DFT results

| Formula | Symmetry | Functional | Softest optical mode frequency at q = 0 (negative if unstable) [cm-1] |
|---|---|---|---|
| TiCo2P2 | P-3m1 | MACE-MPA-0 (machine-learned potential) | 139.1 |
| RbSe | P6̄m2 | GGA-PBEsol | 49.55 |
| Pb5S4Se | C2/m | r²SCAN | 29.61 |
| Cd2GeS4 | I-42m | GGA-PBEsol | 64.58 |